| compound | space group | case | theory | remark | result |
|---|---|---|---|---|---|
| product complex (PC) for the ligand exchange HfI4(g) + Si2H6(g) → HfHI3(g) + SiH3SiH2I(g) | - | multiplicity = 1 | PBE0-D3(BJ)//ωB97X-D3(BJ) | not checked against measurements | enthalpy at 298 K relative to the separated reactants 59.7 kJ/mol |
| thermal atomic layer deposition of iridium on the Ir(211) surface from IrCp(C2H4)2 followed by NH3 | - | doses: 10 Pa for 2 s then 100 Pa for 10 s, with 5 s purges | a mean-field microkinetic model on optB88-vdW//rev-vdW-DF2 (worse than guessing on published processes) | this model missed its lab check; every site acts as a step edge in the model; the precursor already loosens a ligand as it lands; the model has no sink for the precursor's carbon, so any that stays limits growth; no sign that the precursor is stable | highest temperature of the ALD window (scanned from 50 to 400 °C) 400 °C |
| reaction RuOF4(g) + e⁻ → RuOF3⁺(g) + F(g) + 2e⁻ | - | - | r2SCAN-D4//ωB97X-D3(BJ) | not checked against measurements | thermochemical threshold energy at 0 K 13.76 eV |
| oxygen interstitial defect in amorphous In-Ga-Zn oxide of metal composition In:Ga:Zn = 4:1:1 | - | at a site where it rests at charge 0 as a peroxide ion, with O bonded to In at 2.12 Å, In at 2.29 Å, and O bonded to Ga at 2.07 Å, In at 2.17 Å, In at 2.49 Å, Fermi level at the conduction band minimum, against ½O2 | r²SCAN | a learned potential made the glass; not checked against measurements, and a related check on crystals missed; a single hole may be bound too weakly; one site in one model | formation energy (charge -1) 0.06 eV |
| an O vacancy in amorphous InGaZnO4 | - | 168-atom sample no. 1 | DD-PBE0 + transition-state theory with r2SCAN prefactors | a learned potential made the glass; not checked against measurements; the highest saddle's energy is only estimated | log10 of the defect's diffusivity in cm²/s (at 100 °C, Fermi level at the conduction band minimum, with trapping at charge 0) -30.0; log10 of the defect's diffusivity in cm²/s (at 200 °C, Fermi level at the conduction band minimum, with trapping at charge 0) -23.8; log10 of the defect's diffusivity in cm²/s (at 300 °C, Fermi level at the conduction band minimum, with trapping at charge 0) -19.8; log10 of the defect's diffusivity in cm²/s (at 400 °C, Fermi level at the conduction band minimum, with trapping at charge 0) -16.9 |
| CaPd5 | P6/mmm | (11-20) top surface, current in that plane and perpendicular to [0001], single crystal with fully diffuse surfaces | r2SCAN + a Boltzmann size-effect model | not checked against measurements; its bulk resistivity comes from a calculation that missed its lab check | square-wire resistivity at 295 K (5 nm wide) 41.9 μΩ cm; square-wire resistivity at 295 K (10 nm wide) 31.7 μΩ cm; square-wire resistivity at 295 K (20 nm wide) 26.6 μΩ cm |
| gas-phase ion-pair formation e⁻ + ZnH(iPr) → Zn(iPr)⁺ + H⁻ + e⁻ | - | - | CCSD(T)//ωB97X-D3(BJ) | not checked against measurements | thermochemical threshold energy at 0 K 9.30 eV |
| cubic NiAl | Pm-3m, cubic | (3 3 -1) facet, miscut from (110), not reconstructed, energetically preferred edge in PBEsol at the middle of the chemical potential range, most undercoordinated atom aluminum with 7 neighbors, 0.5 Al atoms per period above the bulk-plus-terrace count | RPBE on rescaled PBEsol geometries | not checked against measurements | work function 4.45 eV |
| one Xe atom on freestanding O-doped porous graphene (one C₆ ring removed, O substituting for the 6 rim atoms) | - | activated complex for permeation | r2SCAN+rVV10 | - | deformation energy of the sheet 0.13 eV; net spin moment 0.00 μB |
| amorphous In-Ga-Zn-O (In:Ga:Zn = 1:2:1) | - | O atom (bonded to 1 In, 1 Ga and 1 Zn; 3.70 Å from the defect) at an O vacancy (charge 0; the missing O was bonded to 3 In; nearest metals In at 1.8 Å, In at 2.0 Å, In at 2.6 Å, Ga at 3.4 Å and Ga at 4.0 Å) | LAK on r2SCAN geometries | such values missed their lab check; a learned potential made the glass; includes a lasting rearrangement of the glass | quadrupole coupling C_Q of ¹⁷O 4.62 MHz |
| 4H-SiC | P63mc | F on C's site next to a vacancy of C, 4H polytype, charge +2, spin 1/2, on the quasi-cubic site of C and the quasi-cubic site of C, about C1 symmetry, nucleus: F with 2 Si at 1.88 to 1.90 Å, part of the defect, 3.73 Å from the atom with the most spin | DD-PBE0 on HSE06 geometries | rough, as it's sensitive to the k-mesh | isotropic ¹⁹F hyperfine coupling a -31.6 MHz; axial ¹⁹F hyperfine coupling b (A∥ = a + 2b) 1.48 MHz |
| methylated a-SiO2 (SiOCH model) with 2.8 Si-CH3 and 1.4 OH per nm² | - | reaction O-H* + RuCp2 → O-Ru(C5H5)* + CpH (RuCp2 = bis(cyclopentadienyl)ruthenium), lateral cell area: 1.45 nm² | r2SCAN+rVV10 | not checked against measurements; one patch of a glass that a learned potential made; the slab may have a lower form | reaction energy (from the separated reactants to the adsorbed products) 0.45 eV; reaction energy (from the separated reactants to the separated products) 2.08 eV; desorption energy of the gaseous product 1.64 eV |
| gas-phase dissociation InCl2(dmp)⁻ → InCl(dmp)⁻ + Cl | - | dmp: 3-dimethylaminopropyl | ωB97M-V//ωB97X-D3(BJ) | not checked against measurements | dissociation energy at 0 K 3.25 eV |
| gas-phase dissociation PH(iPr)⁺ (rearranged) → P(iPr) + H⁺ | - | - | ωB97M-V//ωB97X-D3(BJ) | not checked against measurements | dissociation energy at 0 K 9.07 eV |
| AlN with dual cation substitution by Zn (8.33%) and Si (8.33%) in the layered-hexagonal (h-BN-type) phase, layers held planar | - | in-plane lattice fixed to that of wurtzite (0001) at -2% biaxial strain, one Al40Zn4Si4N48 special quasirandom structure | r2SCAN+rVV10 | - | effective coordination number of N 3.2; mean bond length of N 1.773 Å |
| clean α-Al2O3(0001) slab | - | Zr atom (bonded to 4 N, and to 3 O of the surface) of intact adsorbed Zr(NMe2)4, areal coverage of 0.73 per square nanometer | HSE06 ΔSCF on r2SCAN+rVV10 geometries | not checked against measurements; less sure for a transition metal in a compound | core-level Zr 3d5/2 binding-energy shift (relative to Zr bonded to 4 N in gaseous Zr(NMe2)4) 1.81 eV |
| gaseous MnBr2⁺ | - | quintet, cation of: manganese dibromide | PBE0-D3(BJ)//ωB97X-D3(BJ) | - | electronic energy of the septet relative to the quintet 0.22 eV |
| Mg-Zr co-doped wurtzite AlN with 25% Mg and 25% Zr on the cation sites | - | fully relaxed, single Al24Mg12Zr12N48 SQS | PBEsol | not checked against measurements | lattice constant a 3.342 Å; lattice constant c 4.968 Å |
| OH⁻-mediated Ga–As bond scission in the GaAs model cluster Ga(OH)2(H2O)-AsH2 in water | - | no further explicit waters, etchant at 1 mol/L, hydrolysis | DLPNO-CCSD(T)/CBS//B3LYP-D4 plus ωB97M-V/SMD solvation | this method missed its lab check; includes the metal's uptake of water; the metal may hold too few waters; with so few waters the separated reactants lie too high, so the etchant seems too reactive | Gibbs energy of the reactant complex relative to the separated reactants (25 °C) -89.4 kJ/mol; Gibbs energy of the first transition state relative to the separated reactants (Ga-O forms and Ga-As breaks, 25 °C) 3.5 kJ/mol; Gibbs energy of the intermediate relative to the separated reactants (with the bond broken and no new group other than water on the metal, 25 °C) -15.9 kJ/mol; Gibbs energy of the product complex relative to the separated reactants (25 °C) -92.4 kJ/mol |
| the reaction CH3C(N)(O)N* → CH3C(O)N* + N* on Cu(111) | - | - | harmonic transition-state theory on optB88-vdW//rev-vdW-DF2 | the same calculation in rev-vdW-DF2 missed its lab check on barriers | log10 of the forward rate constant in s⁻¹ (200 °C) 11.6; log10 of the forward rate constant in s⁻¹ (300 °C) 11.9; log10 of the forward rate constant in s⁻¹ (400 °C) 12.1; log10 of the backward rate constant in s⁻¹ (300 °C, per site at unit coverages) 0.2 |
| tetragonal WSi2 | I4/mmm, tetragonal | C11b structure, (011)[100] shear, all other stress components relaxed | r²SCAN | - | strain energy (at 1.4% shear strain) 1.8 meV/atom; strain energy (at 3.5% shear strain) 11.2 meV/atom; strain energy (at 7% shear strain) 44.0 meV/atom; strain energy (at 10.5% shear strain) 96.8 meV/atom; strain energy (at 14% shear strain) 166.7 meV/atom |
| tetragonal MoSi2 | I4/mmm, tetragonal | C11b phase, under uniaxial tensile stress along [111] | r²SCAN | - | lowest phonon frequency (over a small supercell's wavevectors without the translations, negative if imaginary, at 10% tensile strain) 2.55 THz |
| aqueous Si(OH)3-CH2SiH3 + F⁻ reaction (Si-C cleavage, SiC or SiCO cluster model) | - | associative pathway, 2 additional explicit waters, etchant concentration 1 mol/L | LC-ωPBE-D3(BJ)/SMD//B3LYP-D4 | this method missed its lab check; the change with temperature is unreliable | log10 of the Eyring rate per bond in s⁻¹ (80 °C, 1 mol/L of etchant) -8.7 |
| Si0.5Ge0.5(001) slab with 2×1 reconstruction and H passivation of the remaining surface sites | - | band of the symmetric Si-H stretch of SiH3 bonded to Si (2 modes per cell) at the reacting site after the step Si2H6(g) → SiH3* + SiH3* (at the two atoms of one dimer (bare Si and bare Si)), lateral cell size 2.5 nm² | PBEsol | the product may have lower forms | mean length of the stretching bonds 1.501 Å |
| the second intermediate in the aqueous cleavage of the B-O bond of B(OH)2-OSi(OH)3 (a cluster model of borosilicate glass) by H2O2 (keeping its O-O bond) | - | 3 further explicit waters, etchant at 1 mol/L, associative path; at this point: adduct | ωB97M-V/SMD//B3LYP-D4 | - | B-O Wiberg bond order (bond to the leaving group) 0.49; intrinsic atomic orbital charge on the central B 0.90 e; intrinsic atomic orbital charge on the leaving O -0.79 e |
| GaMe3 adsorbed on AlN(0001), with NH2 on three in four of the top Al atoms and NH3 on the rest | - | molecular adsorbate, areal density 1.00 nm⁻² | HSE06-D3//r2SCAN+rVV10 | not checked against measurements; the slab has an unscreened polarization field | adsorption energy (negative if bound) -0.83 eV |
| the reaction Ru(OH)* → Ru* + OH* on Ru(10-11) | - | - | harmonic transition-state theory on RPBE//rev-vdW-DF2 | - | log10 of the forward rate constant in s⁻¹ (200 °C) 0.8; log10 of the forward rate constant in s⁻¹ (300 °C) 2.7; log10 of the forward rate constant in s⁻¹ (400 °C) 4.0; log10 of the backward rate constant in s⁻¹ (300 °C, per site at unit coverages) 8.2 |
| gas-phase reaction VMe4 + H2O → VMe3(OH) + CH4 | - | - | PBE0-D3(BJ) | not checked against measurements | reaction enthalpy at 298 K -153.3 kJ/mol; reaction entropy at 298 K and 1 bar 1 J/(mol K) |
| Y-doped wurtzite GaN with Y on 8.33% of cation sites | - | (0001) film, biaxial strain ε = 0%, one quasi-random cation arrangement in a Ga44Y4N48 cell | r2SCAN+rVV10 | - | volume per cation site 23.56 Å³; c/a ratio 1.612; mean internal parameter u 0.3794; mean in-plane stress (positive if tensile) 0.0 GPa |
| Sc-doped wurtzite AlN with Sc on 41.7% of cation sites | - | (0001) film, biaxial strain ε = +3%, one quasi-random cation arrangement in an Al28Sc20N48 cell | r2SCAN+rVV10 | the same calculation in HSE06 missed its lab check | calculated band gap (counting any defect levels) 2.42 eV |
| wurtzite GaN with Mg on 8.33% of the cation sites and Ti on 8.33% of the cation sites | - | (0001) film at +2% biaxial strain, one quasi-random Ga40Mg4Ti4N48 cell | PBEsol | not checked against measurements | static permittivity perpendicular to c (at fixed strain) 11.54; static permittivity along c (at fixed strain) 13.29 |
| V_N near the Si3N4/GaN interface on the polar faces of GaN | - | 6.0 Å into the GaN from interface 2, the N face, (000-1), of GaN against Si3N4, total charge +2, reaction: H in the N vacancy → the vacancy + H on a nearby anion | HSE06 + transition-state theory with a kT/h prefactor | one path at one site in one model; not checked against measurements | log10 of the zero-point-corrected forward rate per second (at 125 °C) -17.3; log10 of the zero-point-corrected forward rate per second (at 400 °C) -4.7 |